Compound	Symmetry	Theory	Enthalpy of formation [eV atom⁻¹]
As3CsO6	P-1	HSE06 hybrid DFT	-1.36
Ge15Sb32SnSrZn15	P-4	HSEsol	-0.02
B2Ba3N4	P2_12_12_1	r2SCAN meta-GGA	-1.23
LiMgNiZn3	R3m	HSE06 hybrid DFT	-0.20
CLiSi	P-3m1	r2SCAN meta-GGA	-0.14
Y2O2Te	P-3m1	r2SCAN meta-GGA	-3.17
As12Ga23P11Si2	P3m1	HSE06 hybrid DFT	-0.44
Al2O6W	P321	r2SCAN+U	-2.80
Hf2Li6N8SrZr2	R-3m	r2SCAN meta-GGA	-1.38
Gd9La7O40Si8	P1	r2SCAN meta-GGA	-3.59
Zn2PdO3	P42/mmc	HSE06 hybrid DFT	-1.18
Hg2InBi5	Cm	r2SCAN+rVV10	0.10